formula; symmetry; case; theory; remark; surface energy [J/m2]
BaCuSe2 (barium copper selenide); P4/nmm, #129; (001) slab, 9.4 Å film; HSE12s; doubtful: it includes the strain energy of another functional's geometry; 0.26
LaScNi2Si2 (lanthanum scandium nickel silicide); P-3m1, #164; (11-20) slab, 4.1 Å film; PBEsol; -; 1.61
Ba3As (barium arsenide); R-3m, #166; (11-20) slab, 9.2 Å film; HSE12s; doubtful: it includes the strain energy of another functional's geometry; 0.40
Zr6GaBi2 intermetallic; P-62m, #189; (10-10) slab, 6.6 Å film; optPBE-vdW; doubtful: it includes the strain energy of another functional's geometry; 1.39
Mg6PtGa2; P-62m; (10-10) surface, 6.7 Å film; BEEF-vdW; doubtful: it includes the strain energy of another functional's geometry; 0.82
Y3Sc2InN6 (yttrium scandium indium nitride); Cmmm, #65; (010) slab, 14.2 Å film; HSEsol; doubtful: it includes the strain energy of another functional's geometry; 1.20
W3B2 (tungsten boride); P4/mbm, #127; (101) slab, 8.4 Å film; PBEsol; -; 3.67
CaVB4 (calcium vanadium boride); P6/mmm, #191; (11-20) slab, 6.1 Å film; HSE06; doubtful: it includes the strain energy of another functional's geometry; 2.29
scheelite-type ScVO4; I41/a, #88; (001) slab, 10.5 Å film; r2SCAN+D3(BJ); -; 0.92
CrRh3 intermetallic; P63/mmc, #194; (0001) slab, 4.2 Å film; r2SCAN; doubtful; 2.08
CoAgCu; C2/m; (001) surface, 13.5 Å film; r2SCAN; -; 1.15
BaAg2VS4 (barium silver vanadium sulfide); I222, #23; (010) slab, 3.5 Å film; PET-OMat-S (machine-learned potential); -; 0.22
TiV4Cr intermetallic; C2/m, #12; (010) slab, 4.1 Å film; PBEsol; -; 2.55
Pd2NiGe4 (palladium nickel germanide); R-3m, #166; (11-20) slab, 9.6 Å film; r2SCAN; -; 1.00
TaNb2W8 intermetallic; C2/m, #12; (110) slab, 9.3 Å film; HSE06; doubtful: it includes the strain energy of another functional's geometry; 4.06
MnCo intermetallic; Pmma, #51; (100) slab, 5.8 Å film; CHGNet 0.3.0 (machine-learned potential); -; 1.38
Ba2NiZn intermetallic; R3m, #160; (11-20) slab, 8.7 Å film; r2SCAN; -; 0.48
HfZr4C4; I4/m; (100) surface, 11.1 Å film; PET-MAD-S 1.6 (machine-learned potential); -; 2.44
PtCu4 intermetallic; I4/m, #87; (001) slab, 3.7 Å film; optB88-vdW; doubtful: it includes the strain energy of another functional's geometry; 1.94
SrAgCrTe3 (strontium silver chromium telluride); P21/m, #11; (001) slab, 9.4 Å film; r2SCAN; -; 0.37
Cs2Sb; Pnma; (010) surface, 9.5 Å film; PBEsol; -; 0.25
Pt8PdCu2 intermetallic; C2/m, #12; (001) slab, 11.8 Å film; PBEsol; -; 2.19
RhCoNiAl3 intermetallic; P3m1, #156; (11-20) slab, 6.1 Å film; r2SCAN; doubtful; 1.98
Pt6AuCu5 intermetallic; Immm, #71; (010) slab, 10.9 Å film; r2SCAN+SOC; doubtful: it includes the strain energy of another functional's geometry; 2.10
RhNi3 intermetallic; I4/mmm, #139; (100) slab, 5.3 Å film; PBEsol; -; 2.64
CsHO; Pnma, #62; (100) slab, 11.0 Å film; LDA; doubtful: it includes the strain energy of another functional's geometry; 0.28
In3AlO6 (indium aluminum oxide); P-6m2, #187; (11-20) slab, 6.8 Å film; PBEsol; -; 1.04
Ti3Ni3GeSi2; P-62m; (10-10) surface, 5.3 Å film; HSEsol; doubtful: it includes the strain energy of another functional's geometry; 3.10
ScAgSn intermetallic; P-6m2, #187; (11-20) slab, 11.7 Å film; PBEsol; -; 1.21
MnP-type PtGe; Pnma, #62; (110) slab, 6.2 Å film; WC; doubtful: it includes the strain energy of another functional's geometry; 1.52
Y5Fe2 intermetallic; C2/c, #15; (100) slab, 7.7 Å film; MACE-MPA-0 (machine-learned potential); -; 0.85
alpha-Cu3V2O8; P-1; (001) surface, 12.1 Å film; PET-OMat-S (machine-learned potential); -; 0.43